{"compound": "VS₂", "system": "free-standing 2D crystal, lattice fixed to that of TaS₂", "method": "PBEsol", "avg. NN distance r_NN [Å]": 2.374, "z_max − z_min of the atomic positions [Å]": 2.785, "average of the 6 shortest interatomic distances from the V site [Å]": 2.374}
{"compound": "Ti₂NbCN₂", "space_group": "I4mm", "system": "lattice fixed to that of Hf₂NbCN₂", "method": "PBEsol", "avg. NN distance r_NN [Å]": 2.166, "average of the 6 shortest interatomic distances from the Ti site [Å]": 2.242}
{"compound": "Hg₂Zn₄Se₃Te₃", "space_group": "P3m1", "system": "+6.75% shear deformation between [11-20] and [0001]", "method": "PBEsol", "avg. NN distance r_NN [Å]": 2.535, "shortest center-to-vertex distance in the Zn coordination polyhedron [Å]": 2.435, "largest Zn–ligand distance in the first coordination shell [Å]": 2.637}
{"compound": "ZrTiSi2", "space_group": "Pmmn", "system": "on the lattice of ZrTiGe2", "method": "PBEsol", "avg. NN distance r_NN [Å]": 2.647, "average of the 8 shortest interatomic distances from the Si site [Å]": 2.712}